DFT (r2SCAN) predicts that a Si atom occupying a Zr lattice site next to an Y atom occupying a Zr lattice site in monoclinic ZrO₂ (charge -1, C1 symmetry, local vibrational mode: the 3rd highest of 3, mainly a stretch of O-Si) (remark: its lab check passed, but had no case like this; may lie within the host's longitudinal optical band) has a harm. freq. of 853 cm-1, a harmonic wavenumber for ²⁸Si → ³⁰Si isotopic substitution at the Si atom of the defect of 847 cm-1 and a harmonic LVM frequency with one ¹⁶O located 1.66 Å from the defect Si replaced by ¹⁸O of 824 cm-1.

DFT (PBEsol) gives the band of the torsion of OH bonded to Ga (one mode per cell) at the reacting site before the step O-HfCl3* + H2O → O-HfCl2(OH)* + HCl (earlier: HfCl4 binds at O-H and loses Cl as HCl) on amorphous InGaZnO4 with 6.9 OH per nm² (1.2 nm² cell) (remark: such values missed their lab check in r2SCAN+rVV10; one small patch, and a learned potential made the glass; other bonds also changed, which the equation doesn't show) a harm. freq. of 657 cm-1.